Zr2InAl2 (space group P4/mbm, No. 127); DFT (r2SCAN); calculated band gap 0.0 eV